Compound	Space group	Case	Functional	Result
LuO3Y	P3m1	-	HSE06@PBE	calculated energy gap 6.17 eV
CuGaTe2	R3m	substitutional P on the Te site (next to 1 Cu and 3 Ga), 7.14% P-doped	r²SCAN	near-Fermi-level density of states (DOS, window half-width ≈ 0.4 eV) 0.154 states/eV per atom
B2MnV(010)	Amm2	thickness t = 6.0 Å	GGA-PBEsol	specific surface energy 4.20 J m-2
cubic BaO3Zr	Pm-3m	substitutional Fe on the Zr site, 14.3% Fe-doped	GGA-PBE	unit-cell parameter a 4.193 Å; avg. dopant–NN distance (6 neighbors) 2.016 Å; volume change per atom -2.453 %